| crystal | space group | theory | remark | maximum zone-center phonon frequency (no LO-TO splitting) [cm⁻¹] |
|---|---|---|---|---|
| LuAuP2 | P4/nmm | MACE-MPA-0 (machine-learned potential) | without LO-TO splitting | 261 |
| Ni4AuSn5 | P4/mmm, No. 123 | MACE-MPA-0 (machine-learned potential) | without LO-TO splitting | 165 |
| PdTa2O6 | P42/mnm | PET-OMat-S (machine-learned potential) | without LO-TO splitting | 845 |
| AuGaSSe | P3m1 | rev-vdW-DF2 | without LO-TO splitting | 290 |